Simulation summary

## ordered Cd0.5Hg0.5S (R3m, No. 160)
rev-vdW-DF2 results
enthalpy of formation: -0.3 eV per atom

## Cu1 P1 Rh1 (P-62m, No. 189)
DFT-PBE results
enthalpy of formation: -0.2 eV per atom